Calculations on a 2D slab of WSSe with PBE (remark: doubtful) yield an ionization potential of 5.49 eV.
With PBE+D3(BJ), we obtain for a sheet of SnPtS2Se2 in Pm (2 layers) (remark: doubtful) an ionization potential of 5.24 eV.